PBEsol run on Ti6CuRu2Zn3 [Cmmm] finished: energy of formation = -0.4 eV/atom
HSEsol run on kesterite-type Li₂CuPS₄ finished: calculated band gap = 3.3 eV
MS1 run on MgZnS₂ [I-42d], under uniaxial strain of +1% in the [110] direction finished: volume = 21 Å³/atom
PBEsol+DMFT run on CuAl2-type Ta₂Ni finished: largest lasting moment of a d shell in the paramagnet = 0.046 μB, largest instantaneous moment of a d shell = 1.083 μB, mass enhancement of the quasiparticles = 1.052
SOGGA11 run on Ba2AuP [Fm-3m] finished: elastic constant C44 = 14.24 GPa, Poisson's ratio (Hill average) = 0.224, longitudinal speed of sound in a polycrystal = 2.865 km/s, transverse speed of sound in a polycrystal = 1.709 km/s, elastic Debye temperature = 178.7 K
PBEsol run on AgAlB₄ [P6/mmm] (remark: without LO-TO splitting) finished: top optical phonon = 818 cm-1
HSE03 run on B2 CoAl [Pm-3m], +3% biaxial strain in the (111) plane finished: calculated band gap = 0.0 eV; vs observed: unstrained CoAl (Pm-3m): band gap = 0 eV (metallic, no gap)
PBEsol run on BaCu₂InS₄ [I-42m] finished: lowest optical phonon at the zone centre (negative if imaginary) = 62.85 cm⁻¹
MACE-MPA-0 (machine-learned potential) run on Ag₂MgSiS₃Se [Cm] finished: bulk modulus = 52 GPa
r2SCAN+D3(BJ)-ATM run on Fr₂AgBiCl₆ [Fm-3m] finished: mean electron mass = 0.38 m_e
BEEF-vdW run on BiSb₅As₃Se₃ [Cm] (remark: doubtful: it includes the strain energy of another functional's geometry) finished: energy of formation = 0.0 eV/atom
r²SCAN run on Ta5Ru [Cmmm], +3% uniaxial strain along [100] finished: volume = 17 Å³/atom